Calculated properties

DFT (r2SCAN) gives an O atom (bonded to 1 In and 2 Ga; 2.51 Å from the defect) at an O vacancy holding two H (charge 0; as two H on metals; the missing O was bonded to 2 Ga and 1 Zn; nearest metals Ga at 1.8 Å, Ga at 2.4 Å, Zn at 2.6 Å, Ga at 3.0 Å and Ga at 3.6 Å) in a-InGaZnO (In:Ga:Zn = 1:4:1) (remark: not checked against measurements; a learned potential made the glass; includes a lasting rearrangement of the glass; with the core hole its sign may differ) an initial-state O 1s binding-energy shift (relative to its element's mean in the defect-free film) of 0.46 eV and an initial-state O 1s binding-energy shift (relative to the same atom without the defect) of 0.56 eV.